We ran r2SCAN+rVV10 with HSE06 band edges on Sb incorporated on the Te sublattice (Sb_Te) in rock-salt BaTe (Fm-3m, no. 225) (in the growth that favours it most) and found that its formation energy at the VBM for charge state +3 is 0.80 eV, its formation energy at the VBM for charge state +2 is 0.86 eV, its formation energy at the VBM for charge state +1 is 0.58 eV, its formation energy at the VBM for charge state 0 is 0.95 eV and its formation energy at the VBM for charge state -1 is 1.98 eV.
We ran r2SCAN with HSE06 band edges on the H interstitial (H_i) in SnCu4P10 (R3m, no. 160) (in the growth that favours it most) and found that its formation energy at the VBM for charge state +1 is 0.66 eV, its formation energy at the VBM for charge state 0 is 1.43 eV and its formation energy at the VBM for charge state -1 is 2.37 eV.